Crystal, Symmetry, Case, Theory, Remark, Result
LuAg2, No. 139, -, r²SCAN, -, average volume per atom 20.0 Å³ per atom
Y2Pd2Ge, Immm, on the lattice of La2Pd2Ge, r²SCAN, -, avg. NN distance rNN 2.831 Å; average of the 15 shortest interatomic distances from the Y site 3.390 Å
Ti3Ru5, No. 187, -, rev-vdW-DF2, -, mean density of states in a window of roughly ±0.2 eV centred on EF 1.332 states/eV per atom
AgAlO2, P63/mmc, "+2.25% uniaxial strain along [1-100], other dimensions held", PET-OMAD-S+D3(BJ) (machine-learned potential), -, strain-induced change in total energy 4.966 meV/atom; σ_uniaxial (tensile > 0) 6.472 GPa
Zr2GaN, No. 166, -, LDA, -, bulk modulus B 164 GPa
CdHgVO4, Cm, -, LDA, -, mean density of states in a window of roughly ±0.2 eV centred on EF 0.279 states/eV per atom; spin polarisation near the Fermi level 89.89 %; maximum local spin moment 1.048 μ_B
Ta2ZrMoC4, No. 47, -, HSE06, doubtful: it includes the strain energy of another functional's geometry, formation energy from the elements -0.60 eV atom⁻¹
ordered Mn3Al0.5Ga0.5N, No. 225, -, LDA, -, net magnetic moment μ 0.70 μB/atom
Ti5Zn, No. 123, -, HSE06, doubtful: it includes the strain energy of another functional's geometry, formation energy from the elements -0.03 eV atom⁻¹
In2B3AsBi4, No. 160, -, MACE-MPA-0 (machine-learned potential), -, formation energy from the elements 0.47 eV atom⁻¹
γ-CsPbI3, Pnma, -1.6% uniaxial strain along [100], r2SCAN0, -, calculated VBM–CBM gap 4.10 eV
Ti3Ge5As, No. 5, -, LDA, -, average volume per atom 15.2 Å³ per atom